Calculated properties

| Formula | Symmetry | Case | Theory | Remark | Density of states within about 0.4 eV of the Fermi level [states/eV per atom] |
|---|---|---|---|---|---|
| ZrNbN2 | P-6m2, no. 187 | neutral zirconium antisite on the niobium site, cell size N_atoms = 36 | GGA-PBE | - | 0.382 |
| PdNiSi2 | P2_1/m, no. 11 | neutral nickel antisite on the silicon site (6-fold site), cell size N_atoms = 32 | r²SCAN | - | 0.360 |
| PdGa5 | I4/mcm, no. 140 | neutral palladium antisite on the gallium site (9-fold site), cell size N_atoms = 48 | DFT-LDA | - | 0.292 |
| CsCl-type SiRu | - | - | GGA-PBEsol | - | 0.143 |
| L11 PtCu | - | substitutional silver on the platinum site, 6.25% Ag substitution | r²SCAN | - | 0.456 |
| zincblende GaBi | - | - | GGA-PBE | - | 0.128 |
| CuNiRh4S8 | F-43m, no. 216 | - | DFT-LDA | doubtful: the average over energy may be far from the value at the Fermi level itself, and can even change the other way | 0.605 |
| LiTiO2 | P4/mmm, no. 123 | - | GGA-PBEsol | - | 0.295 |